formula, system, method, remark, E_f (q = +1) [eV], E_f (q = 0) [eV]
H at an interstitial site near the interface between (001)-oriented bixbyite In2O3 and an amorphous Al2O3 overlayer, "2.3 Å into the bixbyite In2O3 from interface 1, bonded to 1 O at charge +1, bonded to 2 In at charge -1, Fermi level at the VBM of bixbyite In2O3, against H2 molecules", r2SCAN, one site in one model; not checked against measurements, -1.91, 2.47